| compound | space group | system | theory | remark | result |
|---|---|---|---|---|---|
| adlayer of tmm on Al-terminated RuAl(100) | - | 1.07 nm² cell, tmm: trimethylenemethane | rev-vdW-DF2 | not checked against measurements; a forced packing, past saturation | average formation energy per adsorbate with respect to CH4 and H2 gases, 4.7 adsorbates/nm² 3.83 eV; average formation energy per adsorbate with respect to CH4 and H2 gases, 5.6 adsorbates/nm² 4.52 eV |
| the gas-phase dissociation GaH2(NHMe) → GaH(NHMe) + H | - | - | CCSD(T)//ωB97X-D3(BJ) | not checked against measurements | bond dissociation energy (BDE) at 0 K 3.51 eV |
| Rh(EtCp)(chd) adsorbed on Rh(211) | - | chd: 1,3-cyclohexadiene | rev-vdW-DF2 | - | d_min(Rh_ads-Rh_surf) 2.65 angstrom; shortest interfacial C–Rh bond, adsorbate C to surface Rh 2.14 angstrom; longest carbon-carbon bond length in the adsorbate 1.54 angstrom; longest Rh-C bond length in the adsorbate 2.37 angstrom |
| isolated neutral Sc–Pd diatomic system | - | lowest-energy state found, zero impact parameter, as a function of c.m. collision energy | scalar-relativistic CCSD(T) | not checked against measurements | r_min at 1 eV 1.681 angstrom; r_min at 3 eV 1.608 angstrom; r_min at 10 eV 1.459 angstrom; r_min at 30 eV 1.269 angstrom; r_min at 100 eV 1.025 angstrom; r_min at 300 eV 0.807 angstrom |
| the gas-phase dissociative electron attachment e⁻ + Cd(OH) → Cd + OH⁻ | - | - | CCSD(T)//ωB97X-D3(BJ) | not checked against measurements | thermodynamic threshold (T = 0 K) -0.47 eV |
| rutile TiO2 | P42/mnm | Fe on Ti's site, charge +2, spin 2, about Cs symmetry, nucleus: O with 1 Fe at 1.90 Å and 2 Ti at 2.21 to 2.23 Å, 1.9 Å from the atom with the most spin | DFT-HSE06 | - | a_iso(¹⁷O) -15.0 MHz; ¹⁷O anisotropic hfi parameter (A∥ − a)/2 -31.4 MHz; ¹⁷O nuclear quadrupole coupling e²Qq/h -11.6 MHz; EFG asymmetry (V_xx − V_yy)/V_zz 0.78; ∫(ρ↑ − ρ↓) dV over the atom's Voronoi cell 0.819 electrons; local s-channel spin population (PAW-sphere projection) 0.013 electrons |
| amorphous Si3N4 with 4.3×10¹⁴ cm⁻² NH2 and 4.3×10¹⁴ cm⁻² NH | - | reaction N-H* + Ru(tmm)(CO)3 → N-Ru(CO)3(tmm·H)* (Ru(tmm)(CO)3 = tricarbonyl(trimethylenemethane)ruthenium) at a full inhibitor layer of trichloro(propyl)silane (bound by Si(nPr)Cl3 + H* → SiC3H7Cl2* + HCl; 2.6 per nm²), A = 1.16 nm², P = 10 Pa | transition-state theory on ωB97M-V//r2SCAN+rVV10 | not checked against measurements; a higher saddle may lie on the way; from a constrained structure, not a true saddle; its edge-sharing tetrahedra may be unusually reactive; one patch of a glass that a learned potential made; the product can fall back, so it assumes a further step that takes 1 s; the slab has a lower form; with estimated vibrations | common logarithm of the net per-site reaction rate in s⁻¹ at 150 °C, competition from other reactions ignored -38.2; common logarithm of the net per-site reaction rate in s⁻¹ at 250 °C, competition from other reactions ignored -33.5; common logarithm of the net per-site reaction rate in s⁻¹ at 350 °C, competition from other reactions ignored -30.3 |
| SrSnP | P4/nmm | r2SCAN structure | r2SCAN + Boltzmann transport with a constant mean free path | this method missed its lab check; without dispersion, so weakly bound layers or chains may lie too far apart; so anisotropic that a polycrystal's value can lie far from the mean | 1/(e·abs(mean R_H)) at 295 K 3.27 ×10²² cm⁻³; Hall mobility per nanometre of carrier mean free path (T = 295 K) 0.721 cm²/Vs |
| aqueous-phase association [ReO3(OH)(H2O)] + H4SiO4 ⇌ [ReO3(H3SiO4)(H2O)2] | - | ligand, in any protonation state: silicate | LC-ωPBE-D3(BJ)/SMD//B3LYP-D4 with no outer waters | not checked against measurements, and ωB97M-V/SMD's mean absolute error on binding constants is 8.1 log units | logarithmic equilibrium constant log K at 25 °C -2.9 |
| W5Si3 (pentatungsten trisilicide) | No. 140 | relaxed using the r2SCAN functional | LAK | - | Sharvin conductance per unit area through the (001) plane 0.424 ×10¹⁵ S/m²; Sharvin conductance per unit area through the (100) plane 0.488 ×10¹⁵ S/m²; Sharvin conductance per unit area through the (110) plane 0.467 ×10¹⁵ S/m²; Sharvin conductance per unit area through the (101) plane 0.453 ×10¹⁵ S/m²; Sharvin conductance per unit area through the (111) plane 0.462 ×10¹⁵ S/m² |
| elementary step CH2CHCHCHO* + O* → CH2CHCHCO* + OH* on Ru(0001) | - | - | rev-vdW-DF2 | not checked against measurements | ΔE_rxn (species adsorbed separately) 0.39 eV |
| mono-F-terminated Si(100)-(2×1) (one F bonded to each dimer atom) | - | etch step (*Si)2(*SiF)Si• + CF4(g) → (*Si)2(*SiF)SiF + CF3(g) (the dangling bond taking F from CF4), surface unit cell of 1.18 nm² | r2SCAN+rVV10 | this method missed its lab check on barriers; semilocal DFT tends to lower or remove radicals' barriers | intrinsic barrier from the adsorbed state 1.20 eV; E_TS − E_separated reactants 0.94 eV; reverse reaction barrier with the products still adsorbed 1.42 eV; overall activation barrier including product desorption (maximum energy increase from any state to a subsequent one) 1.20 eV |
| cubic gallium monoarsenide | - | complex formed by a Be-for-Ga substitution and interstitial H (Be_Ga–H_i), charge 0, C3v symmetry, local vibrational mode: the highest of 4, mainly a stretch of As-H | HSE06 at r2SCAN's lattice | rough, as the stretch pulls hard on its neighbours | vibrational wavenumber in the harmonic approximation using a cell with 64 sites and a single k point 2118 cm⁻¹ |
| Be-doped wurtzite ZnO with Be on 8.33% of cation sites | - | (0001) layer biaxially strained by +1%, one Zn44Be4O48 quasirandom cell, no configurational averaging | DFT (LDA) | the same calculation in r2SCAN+rVV10 missed its lab check | electronic dielectric constant in the basal plane 4.69; ε_zz^∞ (z ∥ c) 4.74 |
| EI fragmentation of gaseous Cu(C2H4) to Cu⁺ (Cu(C2H4) + e⁻ → Cu⁺ + C2H4 + 2e⁻) | - | - | B2GP-PLYP-D3(BJ)//ωB97X-D3(BJ) | not checked against measurements | thermodynamic threshold (T = 0 K) 8.05 eV |
| acid hydrolysis of the Si–O bond in the SiO2 cluster model Si(OH)2F-OSiH3 by aqueous H3O⁺ | - | 1 further explicit water, etchant at 1 mol/L, associative path | r2SCAN-D4/SMD//B3LYP-D4 | this method missed its lab check; a structure keeps a stray imaginary mode; with so few waters the separated reactants lie too high, so the etchant seems too reactive | activation free energy at 25 °C (largest rise from the reactants or any earlier minimum) 82.9 kJ/mol; decadic logarithm of the Eyring–Polanyi rate per bond in s⁻¹ at 25 °C with etchant at 1 mol dm⁻³ -1.7 |
| antipolar orthorhombic Pbca ZrO2 with a calcium cation fraction of 9.38% and a compensating oxygen-vacancy concentration of 4.69% of O sites | - | fully relaxed, single Zr29Ca3O61 SQS | DFT-PBEsol | not checked against measurements | min(a_pc, b_pc, c_pc) 5.077 angstrom; intermediate axis length of the pseudocubic unit cell 5.133 angstrom; longest cell edge in the pseudocubic setting 5.202 angstrom |
| isolated neutral Sc–Co diatomic system | - | lowest electronic state found, positive when Co carries the partial positive charge | scalar-relativistic r2SCAN | - | dipole moment with the atoms 0.2 Å apart 1.50 D; dipole moment with the atoms 0.25 Å apart -3.16 D; dipole moment with the atoms 0.3 Å apart -3.37 D; dipole moment with the atoms 0.35 Å apart -3.52 D; dipole moment with the atoms 0.4 Å apart 0.75 D; dipole moment with the atoms 0.45 Å apart -0.27 D |
| aqueous conversion of [Ge(HO2)(OH)3(H2O)] (trigonal bipyramidal, singlet, ligand bound by 1 O, protonated at O) to [Ge(HO2)(OH)3] (tetrahedral, singlet, ligand bound by 1 O, protonated at O) | - | balanced by liquid water; ligand, in any protonation state: peroxide | r2SCAN-D4/SMD//B3LYP-D4 with no outer waters | not checked against measurements | standard-state Gibbs free energy change (25 °C) -14.8 kJ/mol |
| gas-phase reaction TiF3(OH) → TiF3 + OH | - | - | a collision-limit estimate on PBE0-D3(BJ) | not checked against measurements | upper limit of log10 k∞ (k∞ in s⁻¹) at 200 °C -30.6; upper limit of log10 k∞ (k∞ in s⁻¹) at 300 °C -22.3; upper limit of log10 k∞ (k∞ in s⁻¹) at 400 °C -16.5 |
| the reaction AlCpCl* → AlCl* + (Cp)* on Al-terminated γ-TiAl(110) | - | - | harmonic transition-state theory on optB88-vdW//rev-vdW-DF2 | the same calculation in rev-vdW-DF2 missed its lab check on barriers; the saddle has no imaginary mode on a rigid slab | log₁₀ of the forward rate constant k_f (s⁻¹) at 200 °C 8.4; log₁₀ of the forward rate constant k_f (s⁻¹) at 300 °C 9.2; log₁₀ of the forward rate constant k_f (s⁻¹) at 400 °C 9.7; base-10 logarithm of the per-site reverse rate constant in s⁻¹ at 300 °C and unit coverages 10.5 |
| reaction SiFClI⁺(g) → SiClI⁺(g) + F(g) | - | - | ωB97M-V//ωB97X-D3(BJ) | not checked against measurements | dissociation energy (T = 0 K) 5.92 eV |
| Al(CH3)ClI(ads) on Al-terminated CuAl2(001), θ phase | - | - | rev-vdW-DF2 | - | ΔZPVE on adsorption 0.01 eV; adsorbate-induced work function change, one adsorbate per 1.46 nm² 0.24 eV; highest adsorbate normal-mode frequency (harmonic approximation) 3016 cm⁻¹ |
| SiH2 adsorbed on bare W(110) | - | coverage 0.88 per nm², intact | vdW-DF2 | at best metastable, as a reacted form is lower in r2SCAN+rVV10 | closest bonding distance of adsorbate Si to surface W 2.51 angstrom |
| vacancy-compensated Be-doped Hf0.5Zr0.5O2 (monoclinic, P21/c) with 3.12% Be on cation sites and 1.56% vacancies on O sites | - | on a (001) polar-phase template at 0% epitaxial strain, in its own energetically favored orientation, one Zr16Hf15BeO63 quasirandom configuration | r2SCAN+rVV10 | - | density ρ 7.776 g/cm³; effective phonon frequency of the polar modes 350 cm⁻¹ |
| gas-phase reaction Ni(CO)2 → Ni(CO) + CO | - | - | a collision-limit estimate on CCSD(T)//PBE0-D3(BJ) | not checked against measurements; a large T1 diagnostic | upper limit of log10 k∞ (k∞ in s⁻¹) at 200 °C -2.6; upper limit of log10 k∞ (k∞ in s⁻¹) at 300 °C 0.8; upper limit of log10 k∞ (k∞ in s⁻¹) at 400 °C 3.1 |
| amorphous In-Zn mixed oxide with a molar In-to-Zn ratio of 1:2 | - | O atom (bonded to 1 In and 3 Zn; 3.96 Å from the defect) at interstitial H (charge +1; as a hydroxyl; nearest metals Zn at 2.3 Å, Zn at 2.4 Å, In at 2.4 Å, Zn at 2.4 Å and In at 2.8 Å) | DFT-r2SCAN | such values missed their lab check; a learned potential made the glass | C_Q(¹⁷O) -2.46 MHz; electric-field-gradient (EFG) asymmetry η 0.50 |
| In-Ga-Zn oxide (amorphous, 3:1:1 metal atomic ratio) | - | Ga atom (bonded to 4 O at 1.80 to 1.91 Å), sample 1, generated by quenching, no defect introduced | DFT-r2SCAN | such values missed their lab check; a learned potential made the glass | ⁷¹Ga quadrupole coupling C_Q (eQV_zz/h) 19.0 MHz; electric-field-gradient (EFG) asymmetry η 0.55 |
| Ga2O3 (amorphous) | - | O atom (bonded to 3 Ga; 2.61 Å from the defect) at an O vacancy holding one H (charge -1; as H on metal; the missing O was bonded to 3 Ga; nearest metals Ga at 1.7 Å, Ga at 1.8 Å, Ga at 2.5 Å, Ga at 3.0 Å and Ga at 3.7 Å) | DFT-r2SCAN | not checked against measurements; a learned potential made the glass; metals trap two of the electrons, and in HSE06 such forms are almost never as stable as charge +1; without the cell's charged background, about 0.2 eV higher per unit of positive charge; with the core hole its sign may differ | O 1s binding energy shift in the initial-state approximation, relative to the O mean in the pristine film 0.26 eV; initial-state contribution to the O 1s binding energy shift, referenced to the same atom with no defect present 0.35 eV |
| amorphous-phase AlOF | - | top Al atom (originally bonded to 4 F and 2 O) carrying 3 acac (the surface has 3 F fewer), restructured surface, 1.39 nm² supercell | r2SCAN+rVV10 | a state may be metastable; crowded by its periodic images; one site of one small amorphous model | QTAIM charge of the Al atom 2.62 e; total Bader charge on the ligands -2.59 e; outward shift of the Al atom 2.64 angstrom; shortest bond length between the Al atom and the surface 1.86 angstrom; N_b(Al–surface), remaining 1 |
| bare Ir(111) | - | C atom (bonded to 2 F, and to 2 Ir of the surface) of intact adsorbed CF2, coverage 0.98 per nm² | r2SCAN ΔSCF on r2SCAN+rVV10 geometries | its lab check passed, but had no case like this | C 1s XPS peak position on a Fermi-referenced binding-energy scale calibrated with one measured line 287.11 eV |
| scandium and niobium co-doped HfO2, monoclinic P21/c polymorph, 3.12% and 3.12% of cation sites respectively | - | fully relaxed, single Hf30ScNbO64 SQS | r2SCAN+rVV10 | - | mean Bader net atomic charge on scandium 2.13 e; mean Bader net atomic charge on hafnium 2.72 e; mean Bader net atomic charge on niobium 2.88 e; mean Bader net atomic charge on oxygen -1.35 e |